| formula | space group | system | method | remark | result |
|---|---|---|---|---|---|
| the reaction CH3I* → CH3* + I* on Al-terminated γ-TiAl(110) | - | - | harmonic transition-state theory on optB88-vdW//rev-vdW-DF2 | the same calculation in rev-vdW-DF2 missed its lab check on barriers | log10(k$_f$/s⁻¹) at 200 °C 6.6; log10(k$_f$/s⁻¹) at 300 °C 7.6; log10(k$_f$/s⁻¹) at 400 °C 8.3; 300 °C reverse rate constant per site at unit coverages, log10(k/s⁻¹) -3.0; log10 of the reaction probability per gas-surface collision at 300 °C -3.5 |
| molecular O$_2$ trapped interstitially in an amorphous In/Ga/Zn oxide, In:Ga:Zn = 4:1:1 | - | at a site beside a void where it rests at charge 0 as a triplet O2 molecule, with O bonded to no metal, and O bonded to no metal, Fermi level at the conduction band minimum, against O2 gas | r2SCAN meta-GGA | a learned potential made the glass; not checked against measurements, and a related check on crystals missed; without dispersion; one site in one model; in a larger cell the conduction band may take its electrons | E^f (q = -2) 0.23 eV |
| Si substituting for Ni at the (011) twin boundary in MnP-type NiSi | - | substituting on the most compressed Ni site, one antisite atom per 0.66 nm² | r2SCAN meta-GGA | not checked against measurements | segregation energy E$_{seg}$ (zero: solute substituting in bulk NiSi, negative: bound) -0.25 eV |
| polar dissociation of an isolated NF$_2$Cl molecule to NF$_2$⁺ and Cl⁻ by electron impact | - | - | ωB97M-V//ωB97X-D3(BJ) | not checked against measurements | thermodynamic threshold (T = 0 K) 9.44 eV |
| diamond cubic Si | Fd-3m | Ni on Si's site, charge -2, spin 1, about C3v symmetry, nucleus: Si with 1 Ni at 2.26 Å and 3 Si at 2.35 to 2.37 Å, 2.26 Å from the atom with the most spin, mean of 3 alike | r2SCAN on HSE06 geometries | the isotropic part lacks core polarization | isotropic HFCC of ²⁹Si -67.9 MHz; anisotropic part b of the silicon-29 hyperfine interaction (where A∥ = a + 2b) -7.34 MHz |
| H$_2$ on O-precovered Ru(0001) (11.8 O/nm²) | - | 1.02 nm² cell | RPBE//rev-vdW-DF2 | a rough estimate, and no saddle | molecular penetration barrier of the covering layer, gas-phase reference 0.54 eV |
| Sc-doped wurtzite GaN with Sc on 50% of cation sites, confined to alternate (0001) planes | - | stress-free, Ga24Sc24N48 cell | DFT-LDA | - | lattice constant a 3.329 Å; lattice parameter c 5.172 Å |
| a-InGaZnO$_4$ | - | In atom (with a share of the trapped electrons; neighbours O at 2.15, 2.18, 2.25 and 2.29 Å; nearest metal In at 2.82 Å; 4.57 Å from the defect) at interstitial H (charge -1; as a hydroxyl; nearest metals In at 2.5 Å, In at 2.5 Å, In at 2.6 Å, Zn at 2.9 Å and Ga at 3.1 Å) | r2SCAN meta-GGA | such values missed their lab check, which had only other elements; a learned potential made the glass; metals trap two of the electrons, and in HSE06 such forms are almost never as stable as charge +1; includes a lasting rearrangement of the glass | ¹¹⁵In quadrupolar coupling constant C_Q -178 MHz; electric field gradient asymmetry parameter 0.34 |
| free-standing HfO$_2$ slab (parent phase: cubic Fm-3m, orientation: (111), cation layers: 5) | - | at +3% biaxial strain, bare, held to its symmetry | r2SCAN+rVV10 | not checked against measurements; keeps its phase only while its symmetry is held | surface stress along the 7.34 Å cell edge (tensile positive) 5.87 N/m; in-plane surface stress normal to the 7.34 Å lattice vector (positive = tensile) 5.87 N/m; absolute value of the shear surface stress τ$_{xy}$ with x parallel to the 7.34 Å lattice vector 0.01 N/m |
| wurtzite Al$_{0.75}$Sc$_{0.25}$N with Ca on 18.8% of the cation sites and compensating vacancies on 6.25% of the N sites | - | stress-free, one quasi-random Al27Sc12Ca9N45 cell | HSE06 hybrid DFT | this method missed its lab check | calculated band gap E$_g$ (counting any defect levels) 2.34 eV |
| TiO$_2$ in the rutile structure with Al on 1 of the Ti sites and H on 1 of the interstitial sites in 8 formula units | - | lowest arrangement found, (110) film at -2% biaxial strain, space group P1, the ideal rutile cell's axes a ≤ b, single domain at 0 K and fixed strain | GGA-PBEsol | the same calculation in r2SCAN+rVV10 missed its lab check; the cell is polar, so this may be a frozen ferroelectric's response; undoped rutile TiO2 comes out much too soft | effective dielectric constant perpendicular to the film plane over a ±1 MV/cm field range 64.1; out-of-plane ΔP at 1 MV/cm (stiffer polarity) 4.58 μC/cm2; dielectric energy storage density under 1 MV/cm perpendicular to the film for the stiffer field sign 2.20 J/cm³ |
| Ag self-adatom on Ag(111) | - | - | transition-state theory on r2SCAN+rVV10 | this method missed its lab check on barriers; only a scale, as the barrier is under 3 kT | single-path hopping rate in the most favourable direction at 25 °C 1.2e+11 s⁻¹; single-path hopping rate in the most favourable direction at 100 °C 2e+11 s⁻¹; single-path hopping rate in the most favourable direction at 250 °C 3.4e+11 s⁻¹; single-path hopping rate in the most favourable direction at 400 °C 4.6e+11 s⁻¹ |
| Heusler Ni$_2$ZrIn | Fm-3m, #225 | - | PBEsol + Boltzmann transport with electron-phonon scattering | the same calculation in r2SCAN missed its lab check on Hall coefficients for a constant mean free path | ordinary Hall coefficient for ω$_{cτ}$ ≪ 1 at 295 K (R$_H$ < 0 for electrons) -0.551 ×10⁻¹⁰ m³/C; phonon-limited μ$_H$(295 K) 1.2 cm²/(V s) |
| the reaction CH3C* → CH2C* + H* on Si-terminated MnP-type RhSi(011) (axes b < a < c) | - | - | harmonic transition-state theory on optB88-vdW//rev-vdW-DF2 | the same calculation in rev-vdW-DF2 missed its lab check on barriers | log10(k$_f$/s⁻¹) at 200 °C 6.8; log10(k$_f$/s⁻¹) at 300 °C 7.8; log10(k$_f$/s⁻¹) at 400 °C 8.5; 300 °C reverse rate constant per site at unit coverages, log10(k/s⁻¹) 7.3 |
| Al,Sc-codoped polar orthorhombic (Pca2_1) HfO$_2$ with Al on 6.25% and Sc on 6.25% of the cation sites and compensating vacancies on 3.12% of the O sites | - | stress-free, one quasi-random Hf28Al2Sc2O62 cell, uniform polarization reversal with the polar and spacer layers swapping roles | r2SCAN+rVV10 | this method missed its lab check; real films switch at far lower fields | E$_c$,int from the path's maximum slope, forward direction 11.8 MV/cm; backward intrinsic coercive field (maximum-slope estimate from the switching path) 6.5 MV/cm |
| a C dangling bond (backed by three Si) with added H near the interface of SiO2 on the polar faces of 4H-SiC | - | 0.9 Å into the 4H-SiC from interface 2, the C face, (000-1), of 4H-SiC against SiO2 | r2SCAN meta-GGA | one site in one model; a lower structure may be missing; the same calculation in HSE06 missed its lab check | energy of the passivation reaction with atoms taken from or returned to H$_2$ molecules, for a Fermi level in the middle of the 4H-SiC band gap (negative when exothermic) -1.95 eV |